Simulation summary

compound & case & functional & remark & initial-state EB(defective) − EB(pristine) for C 1s, averaged over 2 atoms 1.8 Å from the defect center [eV] & initial-state ΔEB(C 1s), defective minus perfect crystal, for a single atom 2.3 Å from the defect centre (lower signed value of 2 site types there) [eV] & C 1s BE shift vs. defect-free bulk in the initial-state approximation (single atom 2.3 Å from the defect centre, higher-valued of 2 environments at this distance) [eV] & initial-state EB(defective) − EB(pristine) for C 1s, averaged over 2 atoms 3.5 Å from the defect center [eV] & C 1s binding energy shift relative to defect-free bulk in the initial-state approximation (single atom 3.7 Å from the defect centre) [eV] \\
\hline
4H-CSi & silicon self-interstitial, polytype 4H, defect charge 0, Si position with 4-fold C coordination at 1.89-1.90 Å & r2SCAN & such values missed their lab check & 1.12 & -0.02 & 0.30 & 0.29 & 0.04 \\